K2FeRuO6 [R-3m], 2 + 2 superlattice by DFT (PBEsol) => density of states within about 0.4 eV of the Fermi level 0.445 states/eV per atom, spin polarisation near the Fermi level -2.89 %, largest spin moment on one atom 2.894 μB
Sr2AgHgBi2 [P3m1], 2 + 2 superlattice by TASK => density of states within about 0.4 eV of the Fermi level 0.214 states/eV per atom
titanium tin carbide MAX phase by DFT-LDA => density of states within about 0.4 eV of the Fermi level 0.509 states/eV per atom
LuTi2Ir2 [I4/mmm] by PBEsol+SOC => density of states within about 0.4 eV of the Fermi level 0.817 states/eV per atom
CoGaGe [Pnma] by DFT-LDA => density of states within about 0.4 eV of the Fermi level 0.595 states/eV per atom
Pt10SnPb [Pmma], 2 + 2 superlattice by DFT (PBEsol) => density of states within about 0.4 eV of the Fermi level 0.846 states/eV per atom
SrPtSi2Ge [I4mm] by HSE06 hybrid DFT => density of states within about 0.4 eV of the Fermi level 0.249 states/eV per atom
YZn2Al2 [P4/nmm] by TASK => density of states within about 0.4 eV of the Fermi level 0.230 states/eV per atom
Sc3B [R-3m] by DFT (PBEsol) => density of states within about 0.4 eV of the Fermi level 1.439 states/eV per atom
C49 TiSi2 [Cmcm] by r2SCAN meta-GGA => density of states within about 0.4 eV of the Fermi level 0.264 states/eV per atom
V2IrRh [Cmmm], 2 + 2 superlattice by r2SCAN meta-GGA => density of states within about 0.4 eV of the Fermi level 0.678 states/eV per atom
AgAl [P21/m] by r2SCAN meta-GGA => density of states within about 0.4 eV of the Fermi level 0.223 states/eV per atom
WMoRuRh [P4/mmm], 2 + 2 superlattice by DFT-LDA => density of states within about 0.4 eV of the Fermi level 0.819 states/eV per atom
cadmium(II) selenide (CdSe) [P63/mmc] by DFT-LDA => density of states within about 0.4 eV of the Fermi level 0.156 states/eV per atom
Co3Pt [Pmmn] by MS-B86bl => density of states within about 0.4 eV of the Fermi level 0.703 states/eV per atom, spin polarisation near the Fermi level -56.20 %, largest spin moment on one atom 1.898 μB
HfLi2Au2Hg [Cm] by HSE06 hybrid DFT => density of states within about 0.4 eV of the Fermi level 0.302 states/eV per atom